Cr2C3N6 (space group C2/m, no. 12) | r2SCAN meta-GGA | cell volume per atom: 11.1 Å³ per atom
BiCaBa2O6 (space group Fm-3m, no. 225) | r2SCAN meta-GGA | density: 6.35 g/cm^3 | energy relative to the most stable decomposition products: 78 meV per atom | E_coh per atom: 4.79 eV per atom | DOS(EF): 0.60 per eV per atom